| crystal | space group | system | method | remark | result |
|---|---|---|---|---|---|
| alpha-Sn | Fd-3m | Cr substituting for Sn, 1 in 32 | BEEF-vdW | doubtful | spin polarization near the Fermi level 21.61 %; net magnetic moment of the simulation cell (spin only) 3.01 μ_B |
| half-Heusler DyPdBi | - | - | DFT (PBEsol) | - | spin polarization near the Fermi level -88.99 % |
| tetragonal intermetallic Sc5IrIn4 | #123 | - | DFT (PBEsol) | - | spin polarization near the Fermi level 7.05 %; Voigt–Reuss–Hill shear modulus 42.71 GPa; modulus of elasticity (Hill average) 109.5 GPa; elastic constant C11 120.4 GPa; elastic constant C12 57.02 GPa; elastic constant C13 70.78 GPa |
| monoclinic intermetallic NiCu | #12 | (001)-oriented surface, 15.4 Å film | DFT (PBEsol) | doubtful | spin polarization near the Fermi level -4.13 % |
| trigonal intermetallic Co3Ni3Cu4 | #156 | Zn_Ni (next to 6 Co and 6 Ni), 16.7% Zn | r2SCAN meta-GGA | doubtful | spin polarization near the Fermi level -52.95 % |
| trigonal intermetallic NiCu3Al2 | #156 | Zn_Al (site 1 of 4), 25% Zn | DFT (PBEsol) | - | spin polarization near the Fermi level -5.52 %; highest spin moment of any atom 0.168 μ_B |
| ζ′-Au5Sn | - | Mn_Au (next to 9 Au and 3 Sn), 1 in 20 | HSE12 | - | spin polarization near the Fermi level -7.91 %; highest spin moment of any atom 4.662 μ_B |
| monoclinic intermetallic Fe3Pt4Ni2 | #12 | (100)-oriented surface, 7.8 Å film | DFT (PBEsol) | doubtful | spin polarization near the Fermi level -47.14 % |
| tetragonal intermetallic MnNi2 | #141 | (001)-oriented surface, 10.8 Å film | r2SCAN meta-GGA | doubtful | spin polarization near the Fermi level -62.91 % |
| tetragonal intermetallic HfTiIr4Zn2 | #123 | Mn_Ti, 1 in 4 | DFT (PBEsol) | - | spin polarization near the Fermi level 38.21 %; net magnetic moment of the simulation cell (spin only) 3.529 μ_B; highest spin moment of any atom 3.216 μ_B |
| YFe2BSi | I4mm | (100) surface, 5.6 Å film | r2SCAN meta-GGA | doubtful | spin polarization near the Fermi level 31.16 % |
| orthorhombic intermetallic FePd6Au5 | #65 | (010)-oriented surface, 6.0 Å film | DFT (PBEsol) | - | spin polarization near the Fermi level -27.74 %; highest spin moment of any atom 3.433 μ_B |
| CuCoCl3Br | P1 | - | DFT (PBEsol) | doubtful | spin polarization near the Fermi level -48.08 % |
| cubic manganese rhodium antimonide (MnRhSb) | #216 | (110)-oriented surface, 6.4 Å film | vdW-DF2 | doubtful | spin polarization near the Fermi level -8.60 % |
| hexagonal intermetallic YPt2Ni3 | #191 | Lu_Y, 1 in 6 | HISS | doubtful | spin polarization near the Fermi level -29.44 %; net magnetic moment of the simulation cell (spin only) 9.582 μ_B; highest spin moment of any atom 0.684 μ_B |
| Ta3WO6 | R3 | V substituting for Ta (site 3 of 3), 1 in 12 | DFT (PBEsol) | - | spin polarization near the Fermi level 1.01 %; net magnetic moment of the simulation cell (spin only) 1.576 μ_B; highest spin moment of any atom 1.448 μ_B |